Computed values

[SevenNet-0 (machine-learned potential)] vanadium niobium molybdenum phosphide (VNbMoP3) (space group R3, rhombohedral), (0001)-plane biaxial strain: -1.6% (remark: without LO-TO splitting): top zone-centre optical mode = 330 cm^-1
[PET-OMAD-S (machine-learned potential)] Ga2Se2Te (space group I41md), -3% uniaxial strain along [001]: E_strain = 2.354 meV per atom, uniaxial stress (tension positive) = -0.908 GPa
[HSE06] GaAl2B2As5 (space group Imm2, orthorhombic): theoretical energy gap = 1.1 eV
[r²SCAN] Mn3HgS3Te (space group Pmm2), on the lattice of Mg3HgS3Te: average nearest-neighbor distance ⟨dNN⟩ = 2.515 Å, average distance from the Mn site to its 4 nearest neighbors = 2.515 Å
[PET-MAD-S 1.6 (machine-learned potential)] LiCuZn2 intermetallic (space group P63/mmc, hexagonal): C44 = 18.97 GPa, Hill-averaged Poisson ratio = 0.361, longitudinal acoustic velocity (polycrystalline average) = 3.887 km s⁻¹, transverse sound velocity vt of the polycrystalline aggregate = 1.810 km s⁻¹, Debye temperature from elastic constants = 249.3 K
[HISS] ordered Mg0.25Hg0.125Zn0.625S (space group P3m1, trigonal): theoretical min. direct gap = 2.646 eV, directional harmonic mean hole mass ⟨1/mh*⟩⁻¹ = 0.574 m_0
[LDA] Ba3Sr3As4P2 (space group P-62m) (remark: doubtful: it includes the strain energy of another functional's geometry): ΔEf = -1.2 eV/atom
[PBEsol] Pb2CdS2Se (space group P3m1, trigonal) (remark: doubtful): me* = 0.15 m_0
[r²SCAN] magnesium vanadium gallium carbide (MgV4GaC2) (space group P-6m2, hexagonal): V/N = 12 Å³ per atom
[SevenNet-0 (machine-learned potential)] hafnium zirconium nitride (Hf3ZrN3) (space group R3m, rhombohedral) (remark: without LO-TO splitting): top zone-centre optical mode = 481 cm^-1
[PBEsol] MgAl2SiO6 (space group R-3, rhombohedral): min. optical phonon freq. at Γ (imag. as negative) = 240.8 cm^-1, ε∞ (isotropic average) = 3.215, directionally averaged long-wavelength refractive index = 1.793, birefringence (ne − no) = 0.000
[PET-OMAD-S (machine-learned potential)] ScZr2Zn intermetallic (space group I-4m2, tetragonal): ΔEf = -0.1 eV/atom
[PBEsol] Al4NAs2Sb (space group I-4, tetragonal): bulk elastic modulus = 84 GPa
[r²SCAN] Pt8Cu (space group I4/mmm) (remark: without LO-TO splitting): top zone-centre optical mode = 185 cm^-1
[rev-vdW-DF2] ordered Cs0.5Rb0.5CdP (space group P4mm, tetragonal), +1.6% (001) biaxial strain, out-of-plane dimension fixed: E_strain = 3.269 meV per atom, average in-plane stress (tensile positive) = 1.076 GPa
[r²SCAN] PbSi2CGe2 (space group Cm): V/N = 20 Å³ per atom